{"formula": "Ag1 Se1 Te1 Y1", "sg": "R-3m", "xc": "rMS-RPBEl", "effective mass of electrons [m_0]": 0.57}
{"formula": "ScC3O6H3", "sg": "R3m", "xc": "HLE16", "effective mass of electrons [m_0]": 2.60}